DFT results

* amorphous silicon oxycarbide with 9% C and no H (modelled as Si42C10O64), one Xe atom, at one cell's lowest site, centred 3.56 Å from the nearest atom of the undisturbed glass, closest contact Xe to O 3.57 Å: PBE0-D3(BJ) on r2SCAN+rVV10 geometries (remark: not checked against measurements; the glass is a bond-switching model) solution energy (relative to the free gas, negative if bound) -0.44 eV
* Si44N62H26 model of a-SiN:H with 20% hydrogen content, one Xe atom, lowest-energy site in one cell, centered 2.13 Å from the nearest atom of the pristine glass, shortest contact Xe–H 2.40 Å: r2SCAN on r2SCAN+rVV10 geometries (remark: not checked against measurements; the glass is a bond-switching model) solution energy (relative to the free gas, negative if bound) 1.79 eV
* Ta2O5 (amorphous), one H2O molecule, lowest-energy site in one cell, centered 2.19 Å from the nearest atom of the pristine glass, shortest contact H–O 2.04 Å: rev-vdW-DF2 on r2SCAN+rVV10 geometries (remark: not checked against measurements; a learned potential made the glass; for the intact gas, which may also react with the glass) solution energy (relative to the free gas, negative if bound) -0.64 eV
* bond-switch-generated a-SiO2 of normal density, one NH3 molecule, lowest-energy site in one cell, centered 2.11 Å from the nearest atom of the pristine glass, shortest contact N–Si 1.90 Å: rev-vdW-DF2 on r2SCAN+rVV10 geometries (remark: not checked against measurements; the glass is a bond-switching model) solution energy (relative to the free gas, negative if bound) -0.81 eV
* Bi interstitial in hydrogenated amorphous silicon carbonitride (a-SiCN:H, 39 at.% H), charge q = +3, E_F − E_VBM = E_g/2, mean of the per-cell minimum-energy sites: DD-PBE0 on r2SCAN geometries (remark: not checked against measurements; the glass is a bond-switching model; the glass settled further in some cells) E_sol vs. isolated Bi atom 4.29 eV
* TaC (space group No. 225), titanium at an interstitial site: RPBE on r2SCAN geometries (remark: not checked against measurements) dissolution energy of Ti, referenced to bulk Ti 8.81 eV
* Al atom inserted into amorphous TiSi2O6, charge q = +3, E_F − E_VBM = E_g/2, mean of the per-cell minimum-energy sites: DD-PBE0 on r2SCAN geometries (remark: not checked against measurements; a learned potential made the glass) E_sol vs. isolated Al atom -7.06 eV
* Al3Ti (space group No. 139), gallium-for-aluminum substitution, energetically preferred inequivalent site, rich-limit μ set by the bulk elements or by vacancies forming spontaneously, secondary compounds excluded: optB86b-vdW on r2SCAN geometries (remark: not checked against measurements) Ga impurity formation energy in the Ti-rich limit, referenced to bulk Ga -0.58 eV, Ga impurity formation energy in the Al-rich limit, referenced to bulk Ga -0.05 eV
* Ti2N (space group No. 136), C at a vacancy trap on the N sublattice, 6-fold Ti-coordinated C, relative to the defect-free host, chemical potentials of diamond and pure N: r2SCAN+rVV10 on rescaled r2SCAN geometries (remark: not checked against measurements) dissolution energy neglecting zero-point vibrations 2.07 eV
* Cu atom inserted into amorphous Ru72B28, optimized from starting points in the largest free-volume pockets, avg. over sites: RPBE on r2SCAN geometries (remark: not checked against measurements; a learned potential made the glass) dissolution energy relative to bulk Cu 1.04 eV, solution energy at the saddle point of the lowest-barrier hop, relative to bulk Cu 2.65 eV
* an extra Cu atom in fluorosilicate glass (SiOF) with 7% F, charge +2, Fermi level at mid-gap, mean over cells' lowest sites: r2SCAN+rVV10 on r2SCAN geometries (remark: not checked against measurements; the glass is a bond-switching model) dissolution energy relative to bulk Cu 5.09 eV, E_sol vs. isolated Cu atom 0.96 eV
* interstitial Mg atom in Si-rich hydrogenated amorphous silicon nitride (a-SiN:H) containing 13 at.% H, charge q = +1, E_F − E_VBM = E_g/2, mean of the per-cell minimum-energy sites: PBEsol on r2SCAN geometries (remark: not checked against measurements; the glass is a bond-switching model; charge or spin leaves the guest in some cells; the glass settled further in some cells; the guest binds to a flaw of the glass in some cells) dissolution energy relative to bulk Mg 1.22 eV, E_sol vs. isolated Mg atom -0.50 eV
* WC (space group No. 187), manganese-for-carbon substitution, chemical potentials bounded by the elemental phases or spontaneous vacancy formation, competing compounds not considered: RPBE on r2SCAN geometries (remark: not checked against measurements) Mn impurity formation energy in the W-rich limit, referenced to bulk Mn 4.78 eV, Mn impurity formation energy in the C-rich limit, referenced to bulk Mn 5.18 eV
* molybdenum interstitial in hydrogenated silicon nitride glass (SiN:H), 20 at.% hydrogen, charge q = +1, E_F − E_VBM = E_g/2, mean of the per-cell minimum-energy sites: DFT (r2SCAN) (remark: not checked against measurements; the glass is a bond-switching model) dissolution energy relative to bulk Mo 2.89 eV, E_sol vs. isolated Mo atom -2.72 eV
* hydrogenated amorphous carbon (a-C:H) with 36% H (modelled as C96H54), one HF molecule, at one cell's lowest site, centred 2.38 Å from the nearest atom of the undisturbed glass, closest contact H to C 2.12 Å: rev-vdW-DF2 on r2SCAN+rVV10 geometries (remark: not checked against measurements; the glass is a bond-switching model) solution energy (relative to the free gas, negative if bound) -0.50 eV
* Rh atom inserted into amorphous TiSi, optimized from starting points in the largest free-volume pockets, avg. over sites: RPBE on r2SCAN geometries (remark: not checked against measurements; a learned potential made the glass) dissolution energy relative to bulk Rh -1.34 eV
* TiRu (space group No. 221), cobalt-for-titanium substitution: DFT (r2SCAN) (remark: not checked against measurements) solution energy of Co relative to bulk Co and bulk Ti 2.07 eV
* AlIr (space group No. 221), sulfur at an interstitial site, lowest-energy site, S coordinated by 2 Al and 3 Ir, relative to gas-phase S2: RPBE on rescaled r2SCAN geometries (remark: not checked against measurements; the real crystal is probably full of vacancies, unlike this ideal one; the small cell strains the interstitial, raising its energy) dissolution energy neglecting zero-point vibrations 5.68 eV, E_sol incl. r2SCAN ZPE 5.73 eV
* WN (space group Pm-3m), F trapped at a vacancy of N, F next to 4 W and 8 N, including the vacancy's formation, F taken from HF with release of H2, removed N referred to the pure element: DFT (r2SCAN) (remark: not checked against measurements) dissolution energy neglecting zero-point vibrations 1.42 eV, solution energy E_sol including zero-point energy 1.36 eV
* Ru atom inserted into amorphous LaAlO3, charge q = +4, E_F − E_VBM = E_g/2, mean of the per-cell minimum-energy sites: r2SCAN+rVV10 on r2SCAN geometries (remark: not checked against measurements; a learned potential made the glass) dissolution energy relative to bulk Ru 4.21 eV, E_sol vs. isolated Ru atom -2.46 eV
* Nb2N (space group No. 162), tungsten-for-niobium substitution, chemical potentials bounded by the elemental phases or spontaneous vacancy formation, competing compounds not considered: RPBE on r2SCAN geometries (remark: not checked against measurements) W impurity formation energy in the Nb-rich limit, referenced to bulk W 1.24 eV, W impurity formation energy in the N-rich limit, referenced to bulk W 0.02 eV
* AlRu (space group No. 221), silicon-for-aluminum substitution, chemical potentials bounded by the elemental phases or spontaneous vacancy formation, competing compounds not considered: DFT (r2SCAN) (remark: not checked against measurements) Si impurity formation energy in the Ru-rich limit, referenced to bulk Si -1.82 eV, Si impurity formation energy in the Al-rich limit, referenced to bulk Si -0.40 eV
* an extra Cu atom in amorphous Zr2Al2O7, charge +1, Fermi level at mid-gap, mean over cells' lowest sites: DFT (r2SCAN) (remark: not checked against measurements; a learned potential made the glass; the glass settled further in some cells) dissolution energy relative to bulk Cu 1.12 eV, E_sol vs. isolated Cu atom -2.78 eV
* interstitial Ru impurity in a-Si:H with hydrogen concentration of 10 at.%, charge q = +2, E_F − E_VBM = E_g/2, mean of the per-cell minimum-energy sites: DD-PBE0 on r2SCAN geometries (remark: not checked against measurements; a learned potential made the glass; an electronic state is unsure; charge or spin leaves the guest in some cells; the glass settled further in some cells) E_sol vs. isolated Ru atom -5.71 eV